Computed values

Calculations on an O atom (bonded to 1 In, 1 Ga and 2 Zn; 2.89 Å from the defect) at interstitial H (charge -1; as a hydroxyl; nearest metals Ga at 2.4 Å, Ga at 2.5 Å, Ga at 2.7 Å, In at 2.8 Å and Ga at 2.9 Å) in am-InGaZnO4 with r²SCAN (remark: such values missed their lab check; a learned potential made the glass; it may ionize in a larger cell; metals trap two of the electrons, and in HSE06 such forms are almost never as stable as charge +1) yield an electric quadrupole coupling constant C_Q of the O-17 nucleus of -2.82 MHz and an electric-field-gradient (EFG) asymmetry η of 0.62.